Computed values

Q: What does HSE06 hybrid DFT give for Zn2Ag2KCl7 (R32)?
A: The calculated lowest direct bandgap is 4.61 eV and the calculated band gap in the presence of spin-orbit coupling is 4.52 eV.

Q: What does HSE06 hybrid DFT give for Sr4CoHfO8 (Cmmm)?
A: The calculated lowest direct bandgap is 2.92 eV and the calculated band gap in the presence of spin-orbit coupling is 2.90 eV.